| crystal | symmetry | theory | remark | result | lab value |
|---|---|---|---|---|---|
| stannite-type copper magnesium tin sulfide | - | r2SCAN | - | conduction-band effective mass 0.20 m0 | - |
| Zn₂Au₃Cu₂ | No. 12 | r2SCAN | - | CIELAB lightness L* 88; CIE 1976 a* coordinate 3; colour coordinate b* 12; CIELAB chroma C* 12 | - |
| Zn₂RbF₆ | No. 162 | r2SCAN | - | transport spin polarization Pt -100 % | - |
| RuNiP₄ | No. 10 | HSE06 | - | theoretical Eg 0.0 eV | - |
| Ti₃CAs | No. 63 | r2SCAN | - | Ti 3d orbital occupancy per atom 2.9; normalized first moment of the occupied Ti 3d projected density of states about EF -2.17 eV; C 2p orbital occupancy per atom 3.4; normalized first moment of the occupied C 2p projected density of states about EF -3.47 eV; As 4s orbital occupancy per atom 1.5; normalized first moment of the occupied As 4s projected density of states about EF -11.98 eV | - |
| SnZnRu₂ | No. 225 | r2SCAN | - | Ru 4d projected DOS at the Fermi level (states/eV per Ru atom) 1.50; Zn 3d projected DOS at the Fermi level (states/eV per Zn atom) 0.041; Sn 5s projected DOS at the Fermi level (states/eV per Sn atom) 0.023; Sn 5p projected DOS at the Fermi level (states/eV per Sn atom) 0.16 | - |
| trimeric TcOF₄ | - | r2SCAN+rVV10 | - | Vzz at the Tc nucleus 27.8 ×10²¹ V/m²; technetium electric field gradient (EFG) asymmetry parameter 0.20; size of the Tc NMR quadrupolar coupling CQ 86.6 MHz; max. NQR freq. (Tc) 14.4 MHz; Vzz at the O nucleus -2.15 ×10²¹ V/m²; oxygen electric field gradient (EFG) asymmetry parameter 0.49 | - |
| C14H14BrNO4 | P21 | r2SCAN+rVV10 | - | effective hole mass parallel to b 42 m0 | - |
| Zn₈Pt₄Sr | No. 139 | r2SCAN | - | NN Pt–Zn separation 2.59 Å; first-neighbor distance r(Zn–Zn) 2.66 Å; NN Sr–Zn separation 3.06 Å | - |
| TiZrTe | No. 62 | HSE06 | - | theoretical Eg 0.0 eV | - |
| CrInBr₃ | No. 14 | r2SCAN+U+rVV10 | - | Pugh's ratio B/G 1.90; longitudinal sound velocity vL 2.63 km s⁻¹; shear wave velocity 1.46 km s⁻¹; average sound velocity 1.63 km s⁻¹; θ_Debye 159 K; κ_min 0.33 W/(m K) | - |
| Ca3Ga2Al9 | Immm | r2SCAN | - | interband contribution to ε2 at 0.5 eV 94; interband contribution to ε2 at 0.75 eV 52; interband contribution to ε2 at 1 eV 47; interband contribution to ε2 at 1.25 eV 33; interband contribution to ε2 at 1.5 eV 33; interband contribution to ε2 at 2 eV 30 | - |
| AgPd₃Ca₄ | No. 25 | r2SCAN | - | CIELAB lightness L* 79; CIE 1976 a* coordinate 1; colour coordinate b* 8; CIELAB chroma C* 8 | - |
| Hf₃C₂S | No. 194 | r2SCAN | metallic, and in good metals electrons carry most of the heat | Pugh's ratio B/G 1.38; longitudinal sound velocity vL 5.81 km s⁻¹; shear wave velocity 3.53 km s⁻¹; average sound velocity 3.90 km s⁻¹; θ_Debye 480 K; κ_min 1.2 W/(m K) | - |
| Zr₆CP₂ | No. 12 | r2SCAN | - | worst-axis resistivity scaling figure of merit ρ0 × λ 32.7 ×10⁻¹⁶ Ω m² | - |
| SrMgZn | P21/c | r2SCAN | - | Sr 4d projected DOS at the Fermi level (states/eV per Sr atom) 0.90; Zn 3d projected DOS at the Fermi level (states/eV per Zn atom) 0.005 | - |
| FeGeF₆ | No. 2 | r2SCAN+U | - | shear modulus μ 18.8 GPa; Young's modulus E 47.1 GPa; Poisson ratio (ν) 0.25; mass density 4.12 g/cm³; incompressibility K 26.9 GPa; universal anisotropy index A^U 8.3 | - |
| AgCaSe₂ | No. 123 | r2SCAN | - | bulk modulus B0 59 GPa | - |
| GaFe₂YC | No. 63 | r2SCAN | - | Y 4d orbital occupancy per atom 2.1; Fe 3d orbital occupancy per atom 6.7; normalized first moment of the occupied Fe 3d projected density of states about EF -2.51 eV; Ga 4s orbital occupancy per atom 1.3; normalized first moment of the occupied Ga 4s projected density of states about EF -7.09 eV; Ga 4p orbital occupancy per atom 2.5 | - |
| Ni₄La₃P₄ | No. 71 | r2SCAN | - | bulk modulus B0 120 GPa | - |
| In₄Zn₂Y₃ | No. 12 | r2SCAN | - | Y 4d projected DOS at the Fermi level (states/eV per Y atom) 0.93; Zn 3d projected DOS at the Fermi level (states/eV per Zn atom) 0.012; In 5s projected DOS at the Fermi level (states/eV per In atom) 0.010; In 5p projected DOS at the Fermi level (states/eV per In atom) 0.26 | - |
| YbCaH₂Cl₂ | No. 99 | r2SCAN | - | average Bader volume of Ca 12.9 Å^3; average Bader volume of Yb 15.6 Å^3; average Bader volume of H 9.4 Å^3; average Bader volume of Cl 25.6 Å^3 | - |
| FeSbAs | P21/c | r2SCAN | - | Vzz at the Fe nucleus -7.08 ×10²¹ V/m²; iron electric field gradient (EFG) asymmetry parameter 1; Vzz at the Sb nucleus -24.1 ×10²¹ V/m²; antimony electric field gradient (EFG) asymmetry parameter 0.12; size of the Sb NMR quadrupolar coupling CQ 317 MHz; max. NQR freq. (Sb) 94.7 MHz | - |
| HfBa₃F₁₀ | No. 63 | r2SCAN shifted to the HSE06 gap | - | optical absorption edge at 1 μm⁻¹ (direct transitions only) 9.07 eV; theoretical excess of the optical onset over the energy gap 0.12 eV; optical absorption edge at 10 μm⁻¹ (direct transitions only) 10.18 eV; direct-transition absorption coefficient α(589 nm) 0.00 per μm; photovoltaic efficiency limit of a 0.5 μm film from direct optical transitions 0.0 % | - |
| Sn₅RhSr | No. 123 | r2SCAN | metallic, and in good metals electrons carry most of the heat | Pugh's ratio B/G 2.04; longitudinal sound velocity vL 3.78 km s⁻¹; shear wave velocity 2.06 km s⁻¹; average sound velocity 2.30 km s⁻¹; θ_Debye 233 K; κ_min 0.51 W/(m K) | - |
| ordered Hf₀.₅Ti₀.₅Nb | No. 216 | r2SCAN + spin-orbit coupling | - | orbital contribution to the Hf magnetic moment with spins oriented along the a axis -0.013 μ_B; orbital contribution to the Ti magnetic moment with spins oriented along the a axis -0.040 μ_B | - |
| CoCu₂Sr₂O₂S₂ | No. 139 | r2SCAN | - | shear modulus μ 44.6 GPa; Young's modulus E 115 GPa; Poisson ratio (ν) 0.29; mass density 5.38 g/cm³; incompressibility K 86.2 GPa; universal anisotropy index A^U 0.31 | - |
| WMoTe2Se2 | P-6m2 | r2SCAN+rVV10 | - | cell volume per atom 23 Å³ per atom | - |
| Sc6NiCu5 | Cmmm | r2SCAN | - | Sc 3d orbital occupancy per atom 2.0; normalized first moment of the occupied Sc 3d projected density of states about EF -1.95 eV; Ni 3d orbital occupancy per atom 8.9; normalized first moment of the occupied Ni 3d projected density of states about EF -2.03 eV; Cu 3d orbital occupancy per atom 9.7; normalized first moment of the occupied Cu 3d projected density of states about EF -3.39 eV | - |
| tricalcium diantimonide | No. 62 | r2SCAN+rVV10 | - | hole effective mass along the c axis 0.99 m0; a-axis hole effective mass 2.2 m0; effective hole mass parallel to b 3.6 m0 | - |
| cubic dimagnesium stannide | - | r2SCAN | - | E above hull 0.0 meV atom⁻¹; cohesive energy Ec 2.49 eV atom⁻¹; mass density 3.60 g/cm³; DFT+SOC formation energy -0.262 eV atom⁻¹ | density = 3.66 g/cm³ (300 K), formation enthalpy = -76.57 kJ/mol |
| Zn₂TiZr₂ | No. 65 | r2SCAN | - | mean Ti spin magnetic moment including the spin polarization it induces 1.97 μ_B | - |